PBEsol predicts that a neutral missing Ga atom (13-fold site) in BaGa₄Pt₂Rh in R-3m, no. 166 (supercell of 32 atoms) has a density of electronic states g(E) within roughly 0.4 eV on either side of the Fermi level of 0.417 states/eV per atom. r²SCAN+SOC predicts that Sb replacing Ti in dititanium carbide (Ti₂C) in I4₁/amd, no. 141 (1 out of 16) has a density of electronic states g(E) within roughly 0.4 eV on either side of the Fermi level of 0.555 states/eV per atom. HSE06 gives Ga replacing Zn in AlSi₅Sr₄Zn₂ in P-6m2, no. 187 (1 out of 6) (remark: doubtful: the cells may differ in a second way, such as a distortion that only some of them made, so their differences needn't come from the stated change) a density of electronic states g(E) within roughly 0.4 eV on either side of the Fermi level of 0.260 states/eV per atom. PBEsol gives a neutral missing Al atom in Al₄Au₄Ba₃ in I-42m, no. 121 (supercell of 33 atoms) a density of electronic states g(E) within roughly 0.4 eV on either side of the Fermi level of 0.606 states/eV per atom. r²SCAN+D3(BJ) gives K substituting for Na in NaBi2 in Fd-3m (25% K) (remark: doubtful) a density of electronic states g(E) within roughly 0.4 eV on either side of the Fermi level of 0.359 states/eV per atom. PBEsol predicts that Pd substituting for Ir in UIrSi3 in I4mm (1 in 5) has a density of electronic states g(E) within roughly 0.4 eV on either side of the Fermi level of 1.366 states/eV per atom, a DOS spin polarization near E_F of 65.97 %, a net μ_spin per cell of 10.7 μB and a largest local magnetic moment (spin contribution) of 2.020 μB. r²SCAN+D3(BJ) predicts that a neutral interstitial H atom in AgSn₅Sr₂ in I4mm, no. 107 (supercell of 32 atoms) has a density of electronic states g(E) within roughly 0.4 eV on either side of the Fermi level of 0.366 states/eV per atom. r2SCAN gives Mn replacing Cr in CCrMoSi₂Y₂ in Cm, no. 8 (1 out of 4) a density of electronic states g(E) within roughly 0.4 eV on either side of the Fermi level of 0.395 states/eV per atom, a DOS spin polarization near E_F of 6.78 %, a net μ_spin per cell of 3.757 μB and a largest local magnetic moment (spin contribution) of 2.316 μB. HSE06 predicts that a neutral missing Sc atom (site 3 of 3) in S₅Sc₅Si in C2/m, no. 12 (supercell of 44 atoms) has a density of electronic states g(E) within roughly 0.4 eV on either side of the Fermi level of 0.105 states/eV per atom. LDA gives Co₄Ga₃Zn in P4/mmm, no. 123 a density of electronic states g(E) within roughly 0.4 eV on either side of the Fermi level of 0.570 states/eV per atom. optB86b-vdW predicts that AgBiPb in Cmc2₁, no. 36 has a density of electronic states g(E) within roughly 0.4 eV on either side of the Fermi level of 0.351 states/eV per atom. HSE06 predicts that a neutral Si antisite on the Sc site in MnRuScSi₂ in I-4m2, no. 119 (supercell of 25 atoms) has a density of electronic states g(E) within roughly 0.4 eV on either side of the Fermi level of 0.306 states/eV per atom, a DOS spin polarization near E_F of 6.90 %, a net μ_spin per cell of 15.33 μB and a largest local magnetic moment (spin contribution) of 3.514 μB. HSE06 predicts that Y3Cu in P4/mmm has a density of electronic states g(E) within roughly 0.4 eV on either side of the Fermi level of 1.034 states/eV per atom. r2SCAN gives a neutral interstitial He atom in Ca₃In₁₂Mg in P4/mmm, no. 123 (supercell of 32 atoms) a density of electronic states g(E) within roughly 0.4 eV on either side of the Fermi level of 0.414 states/eV per atom. r²SCAN+rVV10 gives a neutral Co-on-Nb antisite (next to 12 Co, 3 Nb and 1 Ta) in TaNb3Co8 in P3m1 (36-atom cell) a density of electronic states g(E) within roughly 0.4 eV on either side of the Fermi level of 1.135 states/eV per atom, a DOS spin polarization near E_F of -22.13 %, a net μ_spin per cell of 43.67 μB and a largest local magnetic moment (spin contribution) of 1.781 μB. HSE06 predicts that W replacing Pu in B₂OsPu in Pnma, no. 62 (1 out of 8) has a density of electronic states g(E) within roughly 0.4 eV on either side of the Fermi level of 0.258 states/eV per atom, a DOS spin polarization near E_F of 8.08 %, a net μ_spin per cell of 30.13 μB and a largest local magnetic moment (spin contribution) of 4.341 μB. HISS predicts that Ta replacing W in MoO₁₂W₄ in I4/mmm, no. 139 (1 out of 8) (remark: doubtful: the cells may differ in a second way, such as a distortion that only some of them made, so their differences needn't come from the stated change) has a density of electronic states g(E) within roughly 0.4 eV on either side of the Fermi level of 0.103 states/eV per atom, a DOS spin polarization near E_F of 9.65 %, a net μ_spin per cell of 3.868 μB and a largest local magnetic moment (spin contribution) of 0.790 μB. PBEsol predicts that a neutral missing Ge atom in GeMn₃ in I4/mmm, no. 139 (supercell of 32 atoms) has a density of electronic states g(E) within roughly 0.4 eV on either side of the Fermi level of 0.838 states/eV per atom, a DOS spin polarization near E_F of -38.91 %, a net μ_spin per cell of 10.37 μB and a largest local magnetic moment (spin contribution) of 2.722 μB. r²SCAN+D3(BJ) gives HfSe₄Te₂VZr in P1, no. 1 a density of electronic states g(E) within roughly 0.4 eV on either side of the Fermi level of 0.402 states/eV per atom, a DOS spin polarization near E_F of 59.81 %, a largest local magnetic moment (spin contribution) of 1.639 μB and a formation energy referenced to the R3 phases of HfZrVTe₆ and HfZrVSe₆ of 7.648 meV per atom. PBEsol predicts that Cu replacing Fe (site 3 of 3) in Fe₅Mn₃ in R-3m, no. 166 (dopant: Cu, 20%) has a density of electronic states g(E) within roughly 0.4 eV on either side of the Fermi level of 1.389 states/eV per atom, a DOS spin polarization near E_F of 2.45 %, a net μ_spin per cell of 3.212 μB and a largest local magnetic moment (spin contribution) of 1.572 μB. PBEsol predicts that Co₃Ga₂Gd in P6/mmm, no. 191 (remark: doubtful) has a density of electronic states g(E) within roughly 0.4 eV on either side of the Fermi level of 0.997 states/eV per atom, a DOS spin polarization near E_F of 29.63 % and a largest local magnetic moment (spin contribution) of 7.029 μB. PBEsol gives Ge substituting for Si in Fe5Si in P4/mmm (1 in 4) a density of electronic states g(E) within roughly 0.4 eV on either side of the Fermi level of 1.011 states/eV per atom, a DOS spin polarization near E_F of 25.73 %, a net μ_spin per cell of 36.31 μB and a largest local magnetic moment (spin contribution) of 2.429 μB. HSE06 gives a neutral missing Zr atom in Fe₃GeZr₂ in P6₃/mmc, no. 194 (supercell of 36 atoms) a density of electronic states g(E) within roughly 0.4 eV on either side of the Fermi level of 0.411 states/eV per atom, a DOS spin polarization near E_F of -12.25 %, a net μ_spin per cell of 35.56 μB and a largest local magnetic moment (spin contribution) of 2.925 μB. LDA gives Co replacing Ni in Ni₂Si₂Zr in I4/mmm, no. 139 (1 out of 10) a density of electronic states g(E) within roughly 0.4 eV on either side of the Fermi level of 0.630 states/eV per atom, a DOS spin polarization near E_F of -1.61 %, a net μ_spin per cell of 0.656 μB and a largest local magnetic moment (spin contribution) of 0.339 μB.